DFT results

Formula	Symmetry	Functional	Theoretical band gap with spin-orbit coupling [eV]
Ta4ZnSiC2	P-6m2, No. 187	r²SCAN	0.00
Sr2Pd4Bi3As	P-4m2	HSE	0.00
CrAmO4	I41/amd, No. 141	r²SCAN+U	0.00
CaPd3Sn2	C2/m, No. 12	r²SCAN	0.00